Computed values

transition-state theory on optB88-vdW//r2SCAN+rVV10 predicts that the reaction MoCl5 → MoCl4* + Cl* at a full inhibitor layer of 1,2,4-triazole (bound by triazole + OH* → C2H2N3* + H2O; 2.7 per nm²) on amorphous Al2O3 with 7.2 OH per nm² (1.11 nm² cell, gas at 10 Pa) (remark: not checked against measurements; from a constrained structure, not a true saddle; one patch of a glass that a learned potential made; the product can fall back, so it assumes a further step that takes 1 s; the slab has a lower form; the top may be a constrained point on the way into the layer; with estimated vibrations) has a log10(r_net / s⁻¹) per site at 250 °C, competing reactions neglected of -1.9, a log10(r_net / s⁻¹) per site at 400 °C, competing reactions neglected of -2.2 and a log10(r_net / s⁻¹) per site at 550 °C, competing reactions neglected of -4.2.

transition-state theory on rev-vdW-DF2//r2SCAN+rVV10 gives the reaction O-H* + Ru(tmm)(CO)3 → O-Ru(CO)3(tmm·H)* (Ru(tmm)(CO)3 = tricarbonyl(trimethylenemethane)ruthenium) at a full inhibitor layer of benzotriazole (bound by benzotriazole + OH* → C6H4N3* + H2O; 2.1 per nm²) on OH-terminated amorphous SiO₂ (4.1 OH nm⁻²) (A = 1.45 nm², P = 10 Pa) (remark: not checked against measurements; one patch of a glass that a learned potential made; the product can fall back, so it assumes a further step that takes 1 s; the slab has a lower form; with estimated vibrations) a log10(r_net / s⁻¹) per site at 150 °C, competing reactions neglected of -11.2, a log10(r_net / s⁻¹) per site at 250 °C, competing reactions neglected of -10.7 and a log10(r_net / s⁻¹) per site at 350 °C, competing reactions neglected of -11.2.

transition-state theory on optB88-vdW//r2SCAN+rVV10 gives the reaction AlHMe2 → AlMe2* + H* (AlHMe2 = hydridodimethylaluminium) on clean (111) facet of Cu (A = 0.88 nm², P = 10 Pa) (remark: r2SCAN+rVV10 missed its lab check on sticking probabilities; assumes that the H is carried off; no saddle was found) a log10(r_net / s⁻¹) per site at 150 °C, competing reactions neglected of 4.5, a log10(r_net / s⁻¹) per site at 250 °C, competing reactions neglected of 4.5, a log10(r_net / s⁻¹) per site at 350 °C, competing reactions neglected of 4.4 and a log10(r_net / s⁻¹) per site at 450 °C, competing reactions neglected of 4.4.

transition-state theory on optB88-vdW//r2SCAN+rVV10 predicts that the reaction Hf(NMe2)4 → C8H23HfN4* + H* (by C-H scission; Hf(NMe2)4 = tetrakis(dimethylamido)hafnium) at a full inhibitor layer of chlorotrimethylsilane (bound by SiMe3Cl → SiC3H8Cl* + ½ H2; 1.9 per nm²) on clean (0001) facet of Ru (A = 1.57 nm², P = 10 Pa) (remark: not checked against measurements; an unconfirmed saddle; assumes that the H is carried off; other bonds change too; the inhibitors move aside, over an unknown barrier; with estimated vibrations) has a log10(r_net / s⁻¹) per site at 150 °C, competing reactions neglected of 4.1, a log10(r_net / s⁻¹) per site at 250 °C, competing reactions neglected of 4.1 and a log10(r_net / s⁻¹) per site at 350 °C, competing reactions neglected of 4.0.

transition-state theory on HSE06-D3(BJ)//r2SCAN+rVV10 gives the reaction O-H* + Hf(NMe2)4 → O-Hf(NMe2)3* + HNMe2 (Hf(NMe2)4 = tetrakis(dimethylamido)hafnium) at a full inhibitor layer of butanal (bound by butanal + H* → C4H9O*; 3.0 per nm²) on hydroxylated monoclinic ZrO₂(1̄11) facet bearing 4.5 bridging OH groups per square nanometer (A = 1.33 nm², P = 10 Pa) (remark: not checked against measurements; an unconfirmed saddle; the separated products may be too high; with estimated vibrations) a log10(r_net / s⁻¹) per site at 150 °C, competing reactions neglected of -12.0, a log10(r_net / s⁻¹) per site at 250 °C, competing reactions neglected of -11.1 and a log10(r_net / s⁻¹) per site at 350 °C, competing reactions neglected of -10.5.

transition-state theory on optB88-vdW//r2SCAN+rVV10 predicts that the reaction [C6H6N]* + Hf(NMe2)4 → NMe2* + [C6H6N]Hf(NMe2)3 (Hf(NMe2)4 = tetrakis(dimethylamido)hafnium) at a full inhibitor layer of aniline (bound by aniline → C6H6N* + ½ H2; 4.3 per nm²), less one molecule per cell, on clean NiAl (110) facet (A = 0.92 nm², P = 10 Pa) (remark: not checked against measurements; crowded by its periodic images; from a constrained structure, not a true saddle; with estimated vibrations) has a log10(r_net / s⁻¹) per site at 150 °C, competing reactions neglected of -16.5, a log10(r_net / s⁻¹) per site at 250 °C, competing reactions neglected of -14.6 and a log10(r_net / s⁻¹) per site at 350 °C, competing reactions neglected of -13.3.

transition-state theory on HSE06-D3(BJ)//r2SCAN+rVV10 predicts that the reaction [C4H9O3P]H* + Ru(EtCp)2 → [C4H9O3P]Ru(EtCp)* + EtCpH (Ru(EtCp)2 = bis(ethylcyclopentadienyl)ruthenium) at a full inhibitor layer of butylphosphonic acid (bound by BuPO3H2 + OH* → PC4H10O3* + H2O; 3.3 per nm²), less one molecule per cell, on OH-terminated amorphous HfO₂ (6.7 OH nm⁻²) (A = 1.19 nm², P = 10 Pa) (remark: not checked against measurements; from a constrained structure, not a true saddle; one patch of a glass that a learned potential made; with estimated vibrations) has a log10(r_net / s⁻¹) per site at 150 °C, competing reactions neglected of -25.5, a log10(r_net / s⁻¹) per site at 250 °C, competing reactions neglected of -19.3 and a log10(r_net / s⁻¹) per site at 350 °C, competing reactions neglected of -16.5.

transition-state theory on HSE06-D3(BJ)//r2SCAN+rVV10 predicts that the reaction RuO4 → RuO4* (in which the surface's Si-N bond parts) on non-crystalline Si₃N₄ with 4.3 surface NH₂ and 4.3 surface NH per square nanometer (A = 1.16 nm², P = 10 Pa) (remark: r2SCAN+rVV10 missed its lab check on sticking probabilities; an electron probably moves on adsorption; an unconfirmed saddle; its edge-sharing tetrahedra may be unusually reactive; its electronic state is in doubt; one patch of a glass that a learned potential made; the slab has a lower form; with estimated vibrations) has a log10(r_net / s⁻¹) per site at 150 °C, competing reactions neglected of -7.9, a log10(r_net / s⁻¹) per site at 250 °C, competing reactions neglected of -6.4, a log10(r_net / s⁻¹) per site at 350 °C, competing reactions neglected of -5.4 and a log10(r_net / s⁻¹) per site at 450 °C, competing reactions neglected of -4.6.

transition-state theory on rev-vdW-DF2//r2SCAN+rVV10 predicts that the reaction WCl5 → WCl4* + Cl* on bare W(110) (1.13 nm² cell, gas at 10 Pa) (remark: this method missed its lab check on sticking probabilities; a lower, reacted state exists; an upper limit; no saddle was found) has a log10(r_net / s⁻¹) per site at 150 °C, competing reactions neglected of 4.1, a log10(r_net / s⁻¹) per site at 250 °C, competing reactions neglected of 4.1, a log10(r_net / s⁻¹) per site at 350 °C, competing reactions neglected of 4.0 and a log10(r_net / s⁻¹) per site at 450 °C, competing reactions neglected of 4.0.

transition-state theory on r2SCAN+rVV10 predicts that the reaction F* + aniline → NHPh* + HF on F-covered TiN(111) with all sites of the next N plane occupied by F (A = 0.93 nm², P = 10 Pa) (remark: this method missed its lab check on sticking probabilities) has a log10(r_net / s⁻¹) per site at 150 °C, competing reactions neglected of -22.5, a log10(r_net / s⁻¹) per site at 250 °C, competing reactions neglected of -18.4, a log10(r_net / s⁻¹) per site at 350 °C, competing reactions neglected of -15.6 and a log10(r_net / s⁻¹) per site at 450 °C, competing reactions neglected of -13.6.

transition-state theory on rev-vdW-DF2//r2SCAN+rVV10 gives the reaction SiH4 → SiH3* + H* (opening one of the surface's Si-Ge bonds) on Si0.5Ge0.5(100)-(2×1), with one H on each dimer atom (1.22 nm² cell, gas at 10 Pa) (remark: this method missed its lab check on sticking probabilities; one random arrangement of the alloy; with estimated vibrations) a log10(r_net / s⁻¹) per site at 150 °C, competing reactions neglected of -18.4, a log10(r_net / s⁻¹) per site at 250 °C, competing reactions neglected of -14.3, a log10(r_net / s⁻¹) per site at 350 °C, competing reactions neglected of -11.6 and a log10(r_net / s⁻¹) per site at 450 °C, competing reactions neglected of -10.0.

transition-state theory on rev-vdW-DF2//r2SCAN+rVV10 predicts that the reaction Si-H* + MoCl5 → Si-MoCl4* + HCl at a full inhibitor layer of butylphosphonic acid (bound by BuPO3H2 + H* → PC4H10O3* + H2; 5.1 per nm²), less one molecule per cell, on Si(100)-(2×1) with two H per dimer, one on each dimer atom (A = 1.18 nm², P = 10 Pa) (remark: not checked against measurements; a higher saddle may lie on the way; an unconfirmed saddle; the separated products may be too high; with estimated vibrations) has a log10(r_net / s⁻¹) per site at 250 °C, competing reactions neglected of -23.6, a log10(r_net / s⁻¹) per site at 400 °C, competing reactions neglected of -18.2 and a log10(r_net / s⁻¹) per site at 550 °C, competing reactions neglected of -14.8.

transition-state theory on r2SCAN+rVV10 gives the reaction O-[C3H9Si]* + MoO2Cl2 → O-MoO2Cl* + [C3H9Si]Cl at a full inhibitor layer of (dimethylamino)trimethylsilane (bound by SiMe3(NMe2) + H* → SiC3H9* + C2H7N; 3.4 per nm²), less one molecule per cell, on amorphous InGaZnO4 with 6.9 OH per nm² (1.16 nm² cell, gas at 10 Pa) (remark: not checked against measurements; an unconfirmed saddle; one patch of a glass that a learned potential made; other bonds change too; the slab has a lower form; with estimated vibrations) a log10(r_net / s⁻¹) per site at 250 °C, competing reactions neglected of -5.0, a log10(r_net / s⁻¹) per site at 400 °C, competing reactions neglected of -3.8 and a log10(r_net / s⁻¹) per site at 550 °C, competing reactions neglected of -3.0.

transition-state theory on ωB97M-V//r2SCAN+rVV10 predicts that the reaction O-H* + Hf(NMe2)4 → O-Hf(NMe2)3* + HNMe2 (Hf(NMe2)4 = tetrakis(dimethylamido)hafnium) at a full inhibitor layer of ethanol (bound by EtOH + OH* → C2H5O* + H2O; 4.7 per nm²), less one molecule per cell, on OH-terminated amorphous Ta₂O₅ (4.7 OH nm⁻²) (A = 1.27 nm², P = 10 Pa) (remark: not checked against measurements; an upper limit; one patch of a glass that a learned potential made; the slab has a lower form; with estimated vibrations) has a log10(r_net / s⁻¹) per site at 150 °C, competing reactions neglected of 4.1, a log10(r_net / s⁻¹) per site at 250 °C, competing reactions neglected of 4.1 and a log10(r_net / s⁻¹) per site at 350 °C, competing reactions neglected of 4.0.

transition-state theory on HSE06-D3(BJ)//r2SCAN+rVV10 gives the reaction MoCl5 → MoCl4* + Cl* at a full inhibitor layer of ethanol (bound by EtOH + OH* → C2H5O* + H2O; 4.1 per nm²), less one molecule per cell, on OH-terminated amorphous TiO₂ (4.1 OH nm⁻²) (A = 1.46 nm², P = 10 Pa) (remark: not checked against measurements; from a constrained structure, not a true saddle; one patch of a glass that a learned potential made; the constraint may raise the top; the product can fall back, so it assumes a further step that takes 1 s; with estimated vibrations) a log10(r_net / s⁻¹) per site at 250 °C, competing reactions neglected of 4.1, a log10(r_net / s⁻¹) per site at 400 °C, competing reactions neglected of 2.1 and a log10(r_net / s⁻¹) per site at 550 °C, competing reactions neglected of -0.8.

transition-state theory on rev-vdW-DF2//r2SCAN+rVV10 gives the reaction Mo(PhEt)2 → Mo(PhEt)* + PhEt* (Mo(PhEt)2 = bis(ethylbenzene)molybdenum) at a full inhibitor layer of butanal (bound by butanal → C4H7O* + ½ H2; 5.9 per nm²), less one molecule per cell, on clean (110) facet of Mo (A = 1.54 nm², P = 10 Pa) (remark: not checked against measurements; a structure isn't fully relaxed; from a constrained structure, not a true saddle; the final products' energy is unknown; the inhibitors move aside, over an unknown barrier; with estimated vibrations) a log10(r_net / s⁻¹) per site at 150 °C, competing reactions neglected of -91.0, a log10(r_net / s⁻¹) per site at 250 °C, competing reactions neglected of -73.8 and a log10(r_net / s⁻¹) per site at 350 °C, competing reactions neglected of -62.1.